Calculated properties

According to r2SCAN+D3(BJ), TiPt$_{2}$S$_{2}$Se$_{4}$ (P3m1) (at the lattice parameters of ZrPt$_{2}$S$_{2}$Se$_{4}$) has a mean nearest-neighbour (NN) spacing of 2.491 Å and an average of the 6 shortest interatomic distances from the Ti site of 2.539 Å.
According to DFT-r2SCAN, PtIn2SnO6 (R3) (on the lattice of NiIn2SnO6) has a mean nearest-neighbour (NN) spacing of 2.065 Å and an average of the 6 shortest interatomic distances from the Pt site of 2.156 Å.
At the DFT-r2SCAN level, PdNi$_{6}$Ag$_{3}$Sn$_{2}$ intermetallic (P$\bar{3}$m1) (at the lattice parameters of PdNi$_{6}$Cu$_{3}$Sn$_{2}$) shows a mean nearest-neighbour (NN) spacing of 2.513 Å and an Ag-site bond distance averaged over the first neighbor shell of 2.670 Å.
At the DFT-HSE06 level, Na3VSSe3 (R3m) (on the lattice of Ag3VSSe3) shows a mean nearest-neighbour (NN) spacing of 2.325 Å and an average of the 4 shortest interatomic distances from the Na site of 2.572 Å.
At the DFT-HSE06 level, 36H-carborundum (P3m1) (+4.5% shear, axes [0001] and [11$\bar{2}$0]) shows a mean nearest-neighbour (NN) spacing of 1.869 Å, a min. C–1NN distance of 1.869 Å and a largest C–ligand distance in the first coordination shell of 1.899 Å.
At the DFT-r2SCAN level, ordered HfGe$_{0.5}$Si$_{0.5}$O$_{4}$ (P2/m) (at the lattice parameters of Hf$_{2}$SnSiO$_{8}$) shows a mean nearest-neighbour (NN) spacing of 1.931 Å and an average of the 6 shortest interatomic distances from the Ge site of 1.972 Å.
At the DFT-PBEsol level, the palladium tin antimonide Pd$_{4}$SnSb (P4mm) (at the lattice parameters of Ag$_{4}$SnSb) shows a mean nearest-neighbour (NN) spacing of 2.772 Å and a Pd-site bond distance averaged over the first neighbor shell of 2.960 Å.
At the r2SCAN+rVV10 level, Sn3Te4 (R-3m) (on the lattice of Pt3Te4) shows a mean nearest-neighbour (NN) spacing of 2.802 Å and an average of the 6 shortest interatomic distances from the Sn site of 2.816 Å.